Simulation summary

crystal & case & theory & remark & result \\
\hline
otherwise clean InP(111)A-2×2 & reaction C2H5* + H* → C2H6(g) (recombinative desorption) at two bonded surface atoms (In-C2H5 and P-H), 1.80 nm² cell & r2SCAN+rVV10 & - & zero-point correction to the activation barrier -0.09 eV; ΔZPE of reaction (to separated products) 0.06 eV \\
clean GaAs(110) & etch step CH2F2(g) → CH2F (on 1 As) + F (on 1 Ga) (CH2F2 breaking its C-F bond), 1.35 nm² cell & r2SCAN+rVV10 & - & zero-point vibrational energy (ZPVE) correction to the barrier height from the adsorbed state -0.05 eV; vibrational zero-point correction to the saddle-point energy relative to the infinitely separated reactants -0.03 eV; ZPE(adsorbed reactant state) − ZPE(separated reactants) 0.02 eV; ZPE correction to ΔE$_{rxn}$ (product relative to separated reactants) -0.03 eV \\
AlOF in amorphous form & ligand transfer F* + BBr3 → Br* + BFBr2, which hands Br to a top Al atom (originally bonded to 4 F and 2 O), 1.39 nm² cell & r2SCAN+rVV10 & one site of one small amorphous model; the saddle may be that of another motion; the starting site has a lower form & ΔE$_{ZPE}$ for the barrier measured from the adsorbed state -0.02 eV; change in zero-point energy from the separated reactants to the transition state 0.01 eV \\
otherwise clean GaN(10-10) surface & reaction C2H5* + H* → C2H6(g) (recombinative desorption) at two top atoms that face each other across a trough (Ga-C2H5 and N-H), 1.32 nm² cell & r2SCAN+rVV10 & - & ΔE$_{ZPE}$ for the forward barrier, measured from the beginning of the path -0.14 eV; ΔZPE of reaction (to separated products) -0.04 eV \\